Relaxed structures from a DFT study of Ti substituting for Co at the coincidence interface of Si-terminated CoSi2(111) with Si-terminated 3C-SiC(111)

They can include metastable forms and reference structures, such as a clean host or a free molecule. Learned potentials proposed many of the starting structures, and made any amorphous part.

A slab (C52Co36Si124, net moment 1 μB), relaxed in r2SCAN with the first 53 atoms held:
212
Lattice="11.2757 0 0 -5.6379 9.765 0 0 0 33.52" pbc="T T F"
Si 0.004 0 13.895
Si 6.061 1.487 14.012
Si 0.769 2.977 14.017
Si 3.901 3.776 14.012
Si 6.963 4.503 14.012
Si -1.332 5.278 14.03
Si 1.738 5.97 14.03
Si -3.438 7.615 14.017
Si -0.395 8.283 14.03
Si 2.681 8.939 14.017
Si 2.999 0.852 14.07
Si 9.044 2.168 14.07
Si 4.882 6.745 14.07
C 9.593 0.386 14.632
C 1.181 1.268 14.632
C -0.994 3.494 14.591
C 2.13 4.197 14.561
C -3.062 5.826 14.561
C 3.115 7.154 14.591
C 6.151 8.112 14.632
C -2.11 8.883 14.591
C 0.944 9.508 14.561
C 4.352 2.074 14.696
C 7.309 2.729 14.696
C 5.264 4.963 14.696
C 0.004 6.51 14.671
Si 5.642 3.255 16.244
Si 0.004 0 16.348
Si -1.45 3.329 16.417
Si 2.08 3.745 16.365
Si -3.429 6.095 16.365
Si 3.485 6.842 16.417
Si -2.024 9.36 16.417
Si 1.361 9.69 16.365
Si 0.004 6.51 16.596
Co 0.56 2.131 16.913
Co 3.724 2.077 16.869
Co 7.621 2.183 16.869
Co 5.58 5.505 16.869
Co -4.067 8.218 16.913
Co 3.518 9.182 16.913
Co -1.726 5.23 17.536
Co 1.977 5.653 17.536
Co -0.24 8.648 17.536
Si 2.005 0.775 17.835
Si 9.608 1.346 17.835
Si 5.312 7.645 17.835
Si 5.624 1.184 17.851
Si 0.259 4.25 17.872
Si 3.857 4.306 17.851
Si 7.444 4.276 17.851
Si -2.081 7.419 17.872
Si 1.834 7.861 17.872
Si -0.001 -0.001 6.504
Si 3.037 0.752 6.504
Si 6.074 1.502 6.511
Si 9.109 2.252 6.503
Si 0.878 3.01 6.504
Si 3.914 3.759 6.513
Si 6.946 4.509 6.514
Si -1.298 5.26 6.5
Si 1.74 6.007 6.501
Si 4.776 6.758 6.506
Si -3.462 7.508 6.505
Si -0.429 8.264 6.5
Si 2.599 9.009 6.505
C 9.538 0.496 7.092
C 1.301 1.254 7.091
C 4.338 2.002 7.102
C 7.377 2.754 7.103
C -0.861 3.506 7.087
C 2.179 4.26 7.102
C 5.213 5.01 7.108
C -3.026 5.757 7.104
C 0.006 6.51 7.09
C 3.041 7.258 7.092
C 6.08 8.011 7.093
C -2.161 8.764 7.091
C 0.868 9.514 7.103
Si 9.538 0.494 8.994
Si 1.3 1.259 8.994
Si 4.334 2.005 9.007
Si 7.377 2.75 9.007
Si -0.864 3.506 8.991
Si 2.173 4.265 9.006
Si 5.214 5.011 9.01
Si -3.024 5.756 9.007
Si 0.005 6.51 8.994
Si 3.04 7.258 8.994
Si 6.084 8.012 8.995
Si -2.161 8.765 8.994
Si 0.865 9.51 9.006
C 4.766 0.251 9.623
C 7.803 0.992 9.617
C -0.443 1.754 9.595
C 2.599 2.514 9.616
C 5.641 3.255 9.615
C 8.682 3.998 9.622
C 0.434 4.76 9.608
C 3.479 5.516 9.624
C 6.522 6.261 9.618
C -1.725 7.013 9.61
C 1.304 7.757 9.61
C 4.345 8.502 9.597
C -3.891 9.274 9.596
Si 4.756 0.255 11.525
Si 7.801 0.972 11.515
Si -0.454 1.754 11.487
Si 2.584 2.526 11.515
Si 5.642 3.255 11.508
Si 8.683 3.988 11.525
Si 0.425 4.761 11.507
Si 3.486 5.523 11.525
Si 6.54 6.268 11.516
Si -1.722 7.02 11.508
Si 1.308 7.75 11.507
Si 4.352 8.493 11.487
Si -3.887 9.284 11.487
C 0.004 0 12.04
C 3.019 0.794 12.146
C 6.059 1.5 12.123
C 9.085 2.214 12.145
C 0.829 3.007 12.113
C 3.912 3.772 12.123
C 6.954 4.494 12.123
C -1.302 5.266 12.13
C 1.734 6.001 12.13
C 4.822 6.758 12.146
C -3.442 7.547 12.114
C -0.421 8.264 12.131
C 2.624 8.977 12.113
Si 0.153 2.146 19.31
Si 3.75 2.146 19.296
Si 7.544 2.186 19.297
Si 5.612 5.444 19.307
Si -3.854 8.57 19.322
Si 3.702 8.83 19.329
Si 1.86 5.383 19.681
Si -1.951 5.482 19.677
Si 0.043 8.722 19.684
Co 1.936 0.985 20.092
Co 5.673 1.151 20.127
Co 9.465 1.211 20.095
Co -0.064 4.312 20.107
Co 3.763 4.287 20.13
Co 7.452 4.348 20.143
Co 5.517 7.605 20.085
Co 1.914 7.592 20.17
Co -1.898 7.66 20.17
Si -0.003 0.008 20.91
Si 7.581 0.077 20.942
Si 1.884 3.175 20.941
Si 7.424 6.547 20.949
Si 3.805 0.058 20.994
Si 5.625 3.262 20.976
Si 9.331 3.28 21.008
Si -0.01 6.521 21.006
Si 3.766 6.466 20.98
Si 1.889 1.07 22.445
Si -0.011 4.337 22.369
Si 5.623 7.606 22.437
Si 5.646 1.112 22.465
Si 9.407 1.122 22.451
Si 3.763 4.335 22.473
Si 7.49 4.341 22.475
Si -1.887 7.637 22.486
Si 1.887 7.617 22.498
Co 7.527 0.026 23.221
Co 1.816 3.282 23.249
Co -3.772 6.532 23.246
Co 3.776 6.519 23.238
Co 5.637 9.752 23.202
Co 3.775 0.023 23.259
Co -1.848 3.317 23.305
Co 5.633 3.264 23.261
Co -0.012 6.466 23.284
Si -0.004 2.087 23.99
Si 3.753 2.184 24.034
Si 7.522 2.181 24.044
Si 5.626 5.442 24.045
Si -1.946 5.485 23.961
Si 1.953 5.47 24.001
Si -3.763 8.708 24.031
Si 0.017 8.692 24.043
Si 3.76 8.689 24.023
Co -0.07 4.393 24.837
Si 0.002 0.019 25.531
Si 3.766 0.026 25.547
Si 7.496 0.029 25.542
Si 3.752 6.514 25.547
Si 1.967 3.213 25.554
Si 9.337 3.237 25.59
Si 5.63 3.26 25.558
Si -3.719 6.502 25.577
Si 0.005 6.593 25.575
Co -0.017 2.237 26.276
Co 3.786 2.17 26.33
Co 1.82 5.418 26.29
Co 5.652 5.468 26.338
Co -3.779 8.671 26.324
Co 3.758 8.696 26.308
Co 7.539 2.2 26.366
Co 0.003 8.664 26.369
Si 5.602 7.633 26.948
Si 9.414 1.05 26.954
Si 1.872 1.081 26.954
Si 5.665 1.081 27.02
Si 7.405 4.322 26.995
Si 3.768 4.369 26.965
Si 1.933 7.617 26.961
Si -1.908 7.734 26.992
Si 0.326 4.156 27.295

A slab (C52Co35Si124Ti, net moment 12.7 μB), relaxed in r2SCAN with the first 53 atoms held:
212
Lattice="11.2757 0 0 -5.6379 9.765 0 0 0 33.52" pbc="T T F"
Si 0.004 0 13.895
Si 6.061 1.487 14.012
Si 0.769 2.977 14.017
Si 3.901 3.776 14.012
Si 6.963 4.503 14.012
Si -1.332 5.278 14.03
Si 1.738 5.97 14.03
Si -3.438 7.615 14.017
Si -0.395 8.283 14.03
Si 2.681 8.939 14.017
Si 2.999 0.852 14.07
Si 9.044 2.168 14.07
Si 4.882 6.745 14.07
C 9.593 0.386 14.632
C 1.181 1.268 14.632
C -0.994 3.494 14.591
C 2.13 4.197 14.561
C -3.062 5.826 14.561
C 3.115 7.154 14.591
C 6.151 8.112 14.632
C -2.11 8.883 14.591
C 0.944 9.508 14.561
C 4.352 2.074 14.696
C 7.309 2.729 14.696
C 5.264 4.963 14.696
C 0.004 6.51 14.671
Si 5.642 3.255 16.244
Si 0.004 0 16.348
Si -1.45 3.329 16.417
Si 2.08 3.745 16.365
Si -3.429 6.095 16.365
Si 3.485 6.842 16.417
Si -2.024 9.36 16.417
Si 1.361 9.69 16.365
Si 0.004 6.51 16.596
Co 0.56 2.131 16.913
Co 3.724 2.077 16.869
Co 7.621 2.183 16.869
Co 5.58 5.505 16.869
Co -4.067 8.218 16.913
Co 3.518 9.182 16.913
Co -1.726 5.23 17.536
Co 1.977 5.653 17.536
Co -0.24 8.648 17.536
Si 2.005 0.775 17.835
Si 9.608 1.346 17.835
Si 5.312 7.645 17.835
Si 5.624 1.184 17.851
Si 0.259 4.25 17.872
Si 3.857 4.306 17.851
Si 7.444 4.276 17.851
Si -2.081 7.419 17.872
Si 1.834 7.861 17.872
Si 0.004 0 6.501
Si 3.04 0.754 6.501
Si 6.073 1.503 6.509
Si 9.109 2.253 6.501
Si 0.872 3.01 6.5
Si 3.908 3.757 6.509
Si 6.943 4.505 6.509
Si -1.298 5.259 6.496
Si 1.738 6.008 6.496
Si 4.776 6.759 6.501
Si -3.462 7.508 6.5
Si -0.429 8.263 6.496
Si 2.601 9.013 6.5
C 9.542 0.498 7.093
C 1.304 1.256 7.093
C 4.339 2.004 7.105
C 7.377 2.752 7.105
C -0.865 3.507 7.09
C 2.173 4.26 7.102
C 5.21 5.009 7.105
C -3.029 5.757 7.102
C 0.004 6.51 7.09
C 3.039 7.26 7.09
C 6.079 8.011 7.093
C -2.162 8.764 7.09
C 0.868 9.514 7.102
Si 9.54 0.494 8.996
Si 1.302 1.26 8.996
Si 4.335 2.006 9.009
Si 7.377 2.749 9.009
Si -0.866 3.507 8.993
Si 2.171 4.265 9.006
Si 5.213 5.011 9.009
Si -3.025 5.756 9.006
Si 0.004 6.51 8.994
Si 3.039 7.259 8.993
Si 6.083 8.012 8.996
Si -2.162 8.765 8.994
Si 0.864 9.51 9.006
C 4.766 0.251 9.622
C 7.804 0.991 9.616
C -0.442 1.755 9.595
C 2.599 2.515 9.616
C 5.642 3.255 9.615
C 8.681 3.999 9.622
C 0.433 4.761 9.608
C 3.478 5.516 9.622
C 6.522 6.26 9.616
C -1.726 7.013 9.609
C 1.304 7.757 9.608
C 4.344 8.502 9.595
C -3.891 9.274 9.595
Si 4.756 0.255 11.525
Si 7.802 0.972 11.515
Si -0.453 1.754 11.487
Si 2.584 2.526 11.515
Si 5.642 3.255 11.508
Si 8.683 3.988 11.525
Si 0.425 4.761 11.507
Si 3.486 5.523 11.525
Si 6.539 6.268 11.515
Si -1.722 7.02 11.508
Si 1.308 7.75 11.507
Si 4.352 8.493 11.487
Si -3.887 9.284 11.487
C 0.004 0 12.039
C 3.018 0.794 12.144
C 6.059 1.499 12.122
C 9.085 2.214 12.144
C 0.829 3.007 12.112
C 3.913 3.772 12.122
C 6.954 4.494 12.122
C -1.302 5.266 12.13
C 1.734 6.001 12.13
C 4.822 6.758 12.144
C -3.442 7.547 12.112
C -0.421 8.263 12.13
C 2.625 8.976 12.112
Si 0.17 2.139 19.311
Si 3.754 2.138 19.301
Si 7.552 2.179 19.31
Si 5.618 5.443 19.295
Si -3.862 8.552 19.302
Si 3.702 8.839 19.304
Si 1.875 5.357 19.681
Si -1.921 5.458 19.682
Si 0.064 8.689 19.686
Co 1.945 0.955 20.092
Co 5.672 1.123 20.125
Co 9.486 1.195 20.097
Co 3.79 4.282 20.134
Co 7.458 4.354 20.142
Co 5.5 7.606 20.072
Co -0.036 4.294 20.152
Co -1.899 7.649 20.162
Co 1.949 7.573 20.158
Si 0.008 0.017 20.947
Si 7.59 0.064 20.934
Si 1.903 3.158 20.947
Si 3.811 0.038 21.019
Si 5.643 3.238 20.975
Si 9.346 3.275 21.009
Si 3.763 6.437 21.012
Si 0.005 6.504 21.006
Si 7.448 6.532 20.956
Si 5.607 7.611 22.302
Si 1.881 1.061 22.435
Si 9.437 1.114 22.449
Si 5.642 1.084 22.48
Si 0.001 4.318 22.482
Si 3.758 4.317 22.473
Si 7.522 4.337 22.483
Si -1.878 7.584 22.483
Si 1.894 7.581 22.484
Co 7.522 0.015 23.206
Co 1.884 3.227 23.231
Co 5.64 3.221 23.254
Co -1.878 3.266 23.277
Co 0.005 6.505 23.259
Co 3.794 6.508 23.311
Co 7.484 6.536 23.277
Co -5.622 9.738 23.294
Co -1.861 9.762 23.301
Si 7.529 2.165 24.049
Si 5.649 5.26 24.025
Si 1.864 5.395 24.039
Si -3.637 8.75 24.026
Si 3.64 8.762 24.005
Si -0.003 2.179 24.056
Si 3.77 2.167 24.067
Si -1.871 5.424 24.061
Si 0.033 8.679 24.059
Ti 5.633 7.584 24.826
Si 1.879 3.263 25.542
Si 0.02 0.132 25.648
Si -1.846 3.272 25.576
Si 5.644 3.255 25.589
Si 3.612 6.414 25.608
Si 0.022 6.49 25.552
Si -1.88 9.752 25.62
Si 1.895 9.763 25.561
Si -3.631 6.459 25.651
Co 7.532 2.169 26.331
Co 3.785 2.146 26.363
Co 0.01 2.168 26.39
Co -1.875 5.432 26.396
Co 1.859 5.396 26.358
Co 5.668 5.47 26.39
Co 0.012 8.705 26.358
Co 3.82 8.669 26.377
Si 5.694 1.104 26.998
Si 9.354 1.112 27.006
Si 1.915 1.255 27.047
Si 3.763 4.3 27.017
Si 7.529 4.276 27.01
Si -1.696 7.535 27.05
Si 1.86 7.602 27.009
Si -0.005 4.332 27.055
Si 5.11 7.285 27.498

A slab (C52Co35Si124Ti, net moment 12.7 μB), relaxed in r2SCAN with the first 53 atoms held:
212
Lattice="11.2757 0 0 -5.6379 9.765 0 0 0 33.52" pbc="T T F"
Si 0.004 0 13.895
Si 6.061 1.487 14.012
Si 0.769 2.977 14.017
Si 3.901 3.776 14.012
Si 6.963 4.503 14.012
Si -1.332 5.278 14.03
Si 1.738 5.97 14.03
Si -3.438 7.615 14.017
Si -0.395 8.283 14.03
Si 2.681 8.939 14.017
Si 2.999 0.852 14.07
Si 9.044 2.168 14.07
Si 4.882 6.745 14.07
C 9.593 0.386 14.632
C 1.181 1.268 14.632
C -0.994 3.494 14.591
C 2.13 4.197 14.561
C -3.062 5.826 14.561
C 3.115 7.154 14.591
C 6.151 8.112 14.632
C -2.11 8.883 14.591
C 0.944 9.508 14.561
C 4.352 2.074 14.696
C 7.309 2.729 14.696
C 5.264 4.963 14.696
C 0.004 6.51 14.671
Si 5.642 3.255 16.244
Si 0.004 0 16.348
Si -1.45 3.329 16.417
Si 2.08 3.745 16.365
Si -3.429 6.095 16.365
Si 3.485 6.842 16.417
Si -2.024 9.36 16.417
Si 1.361 9.69 16.365
Si 0.004 6.51 16.596
Co 0.56 2.131 16.913
Co 3.724 2.077 16.869
Co 7.621 2.183 16.869
Co 5.58 5.505 16.869
Co -4.067 8.218 16.913
Co 3.518 9.182 16.913
Co -1.726 5.23 17.536
Co 1.977 5.653 17.536
Co -0.24 8.648 17.536
Si 2.005 0.775 17.835
Si 9.608 1.346 17.835
Si 5.312 7.645 17.835
Si 5.624 1.184 17.851
Si 0.259 4.25 17.872
Si 3.857 4.306 17.851
Si 7.444 4.276 17.851
Si -2.081 7.419 17.872
Si 1.834 7.861 17.872
Si 0.004 0 6.501
Si 3.04 0.754 6.501
Si 6.073 1.503 6.509
Si 9.109 2.253 6.501
Si 0.872 3.009 6.5
Si 3.908 3.757 6.509
Si 6.943 4.505 6.509
Si -1.298 5.259 6.496
Si 1.738 6.008 6.496
Si 4.776 6.759 6.501
Si -3.462 7.508 6.5
Si -0.429 8.263 6.496
Si 2.601 9.013 6.5
C 9.542 0.498 7.092
C 1.304 1.256 7.092
C 4.339 2.004 7.105
C 7.377 2.752 7.105
C -0.865 3.507 7.09
C 2.173 4.26 7.101
C 5.21 5.009 7.105
C -3.03 5.756 7.101
C 0.004 6.51 7.09
C 3.039 7.259 7.09
C 6.079 8.011 7.092
C -2.163 8.764 7.09
C 0.868 9.514 7.101
Si 9.54 0.494 8.995
Si 1.302 1.26 8.995
Si 4.335 2.006 9.009
Si 7.377 2.749 9.009
Si -0.866 3.507 8.993
Si 2.171 4.265 9.006
Si 5.213 5.011 9.009
Si -3.025 5.755 9.006
Si 0.004 6.51 8.994
Si 3.039 7.259 8.993
Si 6.083 8.011 8.995
Si -2.162 8.764 8.993
Si 0.864 9.51 9.006
C 4.766 0.251 9.622
C 7.804 0.991 9.616
C -0.442 1.755 9.595
C 2.599 2.515 9.616
C 5.642 3.255 9.615
C 8.681 3.999 9.622
C 0.433 4.761 9.608
C 3.478 5.516 9.622
C 6.522 6.26 9.616
C -1.726 7.013 9.608
C 1.304 7.757 9.608
C 4.344 8.502 9.595
C -3.891 9.274 9.595
Si 4.756 0.255 11.525
Si 7.801 0.972 11.515
Si -0.453 1.754 11.487
Si 2.584 2.526 11.515
Si 5.642 3.255 11.508
Si 8.683 3.988 11.525
Si 0.425 4.761 11.507
Si 3.486 5.522 11.525
Si 6.539 6.268 11.515
Si -1.722 7.02 11.507
Si 1.308 7.75 11.507
Si 4.352 8.493 11.487
Si -3.887 9.284 11.487
C 0.004 0 12.039
C 3.019 0.794 12.144
C 6.059 1.499 12.122
C 9.085 2.214 12.144
C 0.829 3.007 12.112
C 3.913 3.772 12.122
C 6.954 4.494 12.122
C -1.302 5.266 12.13
C 1.734 6.001 12.13
C 4.822 6.758 12.144
C -3.442 7.547 12.112
C -0.421 8.263 12.13
C 2.625 8.976 12.112
Si 0.158 2.137 19.312
Si 3.747 2.14 19.292
Si 7.542 2.181 19.301
Si 5.61 5.45 19.299
Si -3.875 8.553 19.311
Si 3.697 8.832 19.317
Si 1.845 5.376 19.687
Si -1.947 5.484 19.686
Si 0.03 8.701 19.692
Co 1.939 0.955 20.082
Co 5.667 1.134 20.121
Co 9.469 1.2 20.088
Co -0.062 4.3 20.142
Co 3.763 4.294 20.103
Co 7.444 4.349 20.128
Co 5.491 7.607 20.088
Co 1.92 7.589 20.156
Co -1.921 7.668 20.195
Si 11.273 0.001 20.926
Si 7.578 0.069 20.939
Si 1.887 3.161 20.923
Si 3.8 0.056 21.047
Si 5.619 3.259 20.965
Si 9.323 3.28 21.005
Si -0.02 6.514 21.016
Si 3.757 6.455 20.999
Si 7.409 6.54 20.954
Si 1.876 1.059 22.427
Si 9.409 1.107 22.439
Si 3.752 4.319 22.44
Si 5.597 7.606 22.444
Si 5.642 1.107 22.465
Si -0.025 4.328 22.475
Si 7.492 4.342 22.472
Si -1.901 7.636 22.537
Si 1.881 7.6 22.488
Co -0.002 0.005 23.232
Co 7.52 0.014 23.223
Co 1.863 3.235 23.185
Co 5.62 3.256 23.24
Co 7.478 6.519 23.238
Co 3.765 0.07 23.337
Co 9.374 3.264 23.274
Co -0.001 6.506 23.266
Co 3.745 6.48 23.267
Si -0.017 2.164 24.031
Si 7.509 2.169 24.042
Si 1.866 5.41 24.048
Si -3.761 8.688 24.044
Si 3.754 8.689 24.002
Si -1.898 5.444 24.052
Si 5.621 5.421 24.061
Si 0.002 8.682 24.058
Si 3.744 2.23 24.163
Si 1.811 3.257 25.423
Si -0.002 0.009 25.541
Si 7.507 0.009 25.539
Si 5.681 3.244 25.477
Si 3.743 6.533 25.507
Si 3.749 0.101 25.646
Si 9.394 3.243 25.559
Si 0.024 6.488 25.566
Si 7.468 6.481 25.556
Co -1.896 5.438 26.343
Co -3.761 8.638 26.318
Co -0.011 8.655 26.335
Co 3.752 8.696 26.276
Co 0.04 2.187 26.36
Co 7.49 2.177 26.356
Co 1.918 5.316 26.412
Co 5.575 5.324 26.423
Si 5.616 7.586 26.948
Si 9.402 1.097 26.978
Ti 3.714 2.687 26.988
Si -0.087 4.363 26.981
Si 7.576 4.353 26.975
Si -1.883 7.578 26.962
Si 1.883 7.584 26.958
Si 1.8 0.935 27.079
Si 5.687 0.975 27.07
Si 3.744 5.209 27.592

A slab (C52Co35Si124Ti, net moment 8.8 μB), relaxed in r2SCAN with the first 53 atoms held:
212
Lattice="11.2757 0 0 -5.6379 9.765 0 0 0 33.52" pbc="T T F"
Si 0.004 0 13.895
Si 6.061 1.487 14.012
Si 0.769 2.977 14.017
Si 3.901 3.776 14.012
Si 6.963 4.503 14.012
Si -1.332 5.278 14.03
Si 1.738 5.97 14.03
Si -3.438 7.615 14.017
Si -0.395 8.283 14.03
Si 2.681 8.939 14.017
Si 2.999 0.852 14.07
Si 9.044 2.168 14.07
Si 4.882 6.745 14.07
C 9.593 0.386 14.632
C 1.181 1.268 14.632
C -0.994 3.494 14.591
C 2.13 4.197 14.561
C -3.062 5.826 14.561
C 3.115 7.154 14.591
C 6.151 8.112 14.632
C -2.11 8.883 14.591
C 0.944 9.508 14.561
C 4.352 2.074 14.696
C 7.309 2.729 14.696
C 5.264 4.963 14.696
C 0.004 6.51 14.671
Si 5.642 3.255 16.244
Si 0.004 0 16.348
Si -1.45 3.329 16.417
Si 2.08 3.745 16.365
Si -3.429 6.095 16.365
Si 3.485 6.842 16.417
Si -2.024 9.36 16.417
Si 1.361 9.69 16.365
Si 0.004 6.51 16.596
Co 0.56 2.131 16.913
Co 3.724 2.077 16.869
Co 7.621 2.183 16.869
Co 5.58 5.505 16.869
Co -4.067 8.218 16.913
Co 3.518 9.182 16.913
Co -1.726 5.23 17.536
Co 1.977 5.653 17.536
Co -0.24 8.648 17.536
Si 2.005 0.775 17.835
Si 9.608 1.346 17.835
Si 5.312 7.645 17.835
Si 5.624 1.184 17.851
Si 0.259 4.25 17.872
Si 3.857 4.306 17.851
Si 7.444 4.276 17.851
Si -2.081 7.419 17.872
Si 1.834 7.861 17.872
Ti 4.327 1.995 4.781
Si 0.006 0.005 6.514
Si 3.033 0.747 6.455
Si 6.088 1.499 6.479
Si 9.112 2.256 6.508
Si 0.895 3.002 6.503
Si 3.906 3.772 6.479
Si 6.935 4.495 6.517
Si -1.296 5.26 6.496
Si 1.737 6.009 6.501
Si 4.78 6.76 6.51
Si -3.46 7.509 6.511
Si -0.437 8.284 6.498
Si 2.599 9.012 6.508
C 9.541 0.499 7.093
C 1.303 1.25 7.104
C 4.345 2.01 7.139
C 7.386 2.751 7.111
C -0.852 3.507 7.08
C 2.173 4.268 7.107
C 5.21 5.017 7.112
C -3.032 5.75 7.094
C 0 6.521 7.08
C 3.04 7.26 7.091
C 6.08 8.014 7.094
C -2.17 8.762 7.101
C 0.872 9.512 7.108
Si 9.539 0.496 8.999
Si 1.304 1.259 8.998
Si 4.334 2.005 8.994
Si 7.376 2.748 9.009
Si -0.862 3.507 8.991
Si 2.174 4.264 9.007
Si 5.213 5.01 9.01
Si -3.025 5.754 9.006
Si 0.003 6.513 8.992
Si 3.039 7.258 8.997
Si 6.085 8.012 9
Si -2.164 8.766 8.996
Si 0.862 9.512 9.007
C 4.764 0.251 9.625
C 7.804 0.99 9.619
C -0.442 1.756 9.597
C 2.599 2.515 9.62
C 5.642 3.254 9.616
C 8.684 3.998 9.62
C 0.433 4.763 9.607
C 3.479 5.516 9.625
C 6.523 6.26 9.618
C -1.727 7.012 9.608
C 1.304 7.757 9.609
C 4.345 8.502 9.597
C -3.892 9.274 9.601
Si 4.755 0.255 11.524
Si 7.801 0.972 11.516
Si -0.454 1.755 11.488
Si 2.584 2.527 11.514
Si 5.641 3.255 11.505
Si 8.684 3.988 11.524
Si 0.425 4.761 11.507
Si 3.487 5.522 11.526
Si 6.541 6.267 11.516
Si -1.722 7.019 11.507
Si 1.307 7.749 11.507
Si 4.352 8.493 11.489
Si -3.886 9.285 11.489
C 0.003 0.001 12.041
C 3.018 0.794 12.147
C 6.059 1.499 12.124
C 9.085 2.214 12.146
C 0.829 3.008 12.114
C 3.913 3.772 12.124
C 6.954 4.494 12.123
C -1.302 5.266 12.131
C 1.734 6.001 12.131
C 4.822 6.758 12.146
C -3.442 7.547 12.114
C -0.421 8.263 12.131
C 2.624 8.976 12.114
Si 0.163 2.136 19.315
Si 3.754 2.136 19.293
Si 7.546 2.179 19.301
Si 5.611 5.444 19.302
Si -3.862 8.555 19.315
Si 3.703 8.829 19.314
Si 1.869 5.36 19.684
Si -1.935 5.458 19.687
Si 0.047 8.701 19.686
Co 1.944 0.959 20.086
Co 5.676 1.134 20.127
Co 9.474 1.198 20.081
Co 3.78 4.276 20.124
Co 7.441 4.341 20.138
Co 1.931 7.578 20.145
Co 5.499 7.604 20.081
Co -0.037 4.289 20.16
Co -1.902 7.653 20.169
Si 7.588 0.061 20.935
Si 7.421 6.537 20.939
Si -5.637 9.763 20.916
Si 3.807 0.041 21.017
Si 1.9 3.156 20.951
Si 5.631 3.249 20.997
Si 9.33 3.276 20.997
Si 3.767 6.445 20.99
Si -0.006 6.505 21.006
Si 1.886 1.051 22.43
Si 9.418 1.099 22.436
Si 5.61 7.6 22.437
Si 5.657 1.094 22.464
Si 0.002 4.319 22.497
Si 3.762 4.324 22.459
Si 7.487 4.332 22.491
Si -1.885 7.618 22.505
Si 1.892 7.591 22.477
Co 7.536 0.002 23.213
Co 1.892 3.22 23.243
Co 0.003 6.507 23.248
Co 3.756 6.486 23.25
Co 7.499 6.523 23.213
Co -5.634 9.763 23.216
Co 3.778 0.032 23.298
Co 5.615 3.241 23.297
Co 9.383 3.256 23.252
Si -0.018 2.166 24.028
Si 7.529 2.164 24.041
Si -1.887 5.434 24.036
Si 1.867 5.415 24.043
Si 5.643 5.435 24.041
Si -3.758 8.675 24.03
Si 0.021 8.666 24.047
Si 3.765 8.668 24.008
Si 3.755 2.171 24.059
Si 1.898 3.235 25.541
Si 9.396 3.237 25.547
Si 0.016 6.509 25.543
Si 3.756 6.524 25.536
Si 7.502 6.515 25.53
Si 1.903 9.749 25.521
Si 5.62 9.749 25.52
Si 3.766 0.013 25.573
Si 5.614 3.237 25.58
Co 0.033 2.187 26.325
Co 7.487 2.185 26.336
Co -1.886 5.423 26.319
Co 1.875 5.368 26.343
Co 5.648 5.383 26.337
Co -3.725 8.686 26.327
Co -0.024 8.685 26.347
Co 3.762 8.676 26.285
Si 1.745 0.999 26.983
Si 5.785 0.992 27.006
Si 9.401 1.089 26.966
Si -0.052 4.361 26.978
Si 7.564 4.36 26.978
Si 3.762 4.498 27.004
Si -1.876 7.539 26.981
Si 1.878 7.576 26.979
Si 5.649 7.585 26.968
